First-principles data

| formula | space group | theory | lowest plasma frequency of any direction [eV] | highest plasma frequency of any direction [eV] | root-mean-square Fermi velocity [10⁵ m/s] | resistivity times mean free path [10⁻¹⁶ Ω m²] | resistivity times mean free path, along the best axis [10⁻¹⁶ Ω m²] | resistivity times mean free path, along the worst axis [10⁻¹⁶ Ω m²] |
|---|---|---|---|---|---|---|---|---|
| AuZn2 | Cmcm | r²SCAN | 7.91 | 8.65 | 12.94 | 9.4 | 8.8 | 10.3 |
| IrLaSiN | P4/nmm | r²SCAN | 3.76 | 4.01 | 6.02 | 20.3 | 20.1 | 20.4 |